| Formula | Space group | System | Method | Remark | Result |
|---|---|---|---|---|---|
| Ag2HgSiS2Se2 | C2 | - | DFT-HSE06 | doubtful: it includes the strain energy of another functional's geometry | heat of formation -0.39 eV/atom |
| Ti4Pd3Au | Pm | on the lattice of Zr4Pd3Au | DFT-HSE06 | - | near-Fermi-level density of states (DOS, window half-width ≈ 0.2 eV) 0.585 states/eV per atom |
| Al7 Cu6 Ni1 | P2/m | - | DFT-HSE06 | - | calculated energy gap 0.00 eV |
| NbIrCuAl | P42/mmc | - | PBEsol+DMFT | - | maximum dynamically screened moment of a d shell in the paramagnetic state 0.137 μ_B; maximum short-time (τ = 0) d-shell moment 1.713 μ_B; quasiparticle mass renormalisation 1.084 |